Calculated properties

tetragonal TiW (#123)
functional: RPA@r²SCAN
total-energy difference E − E(ordered Fd-3m): 162.2 meV per atom

TaNb (Pmm2)
functional: DFT (LDA)
remark: doubtful: it includes the strain energy of another functional's geometry
total-energy difference E − E(ordered Fd-3m): -2.532 meV per atom